{"compound": "gaseous NFBr2", "system": "name: dibromofluoroamine", "method": "ωB97M-V//ωB97X-D3(BJ)", "contribution of Br 4p atomic orbitals to the molecular orbital holding the excess electron in the highly stretched anion [%]": 93, "contribution of N 2p atomic orbitals to the molecular orbital holding the excess electron in the highly stretched anion [%]": 5, "root-mean-square radius of the extra electron's orbital in the much stretched anion [Å]": 1.5}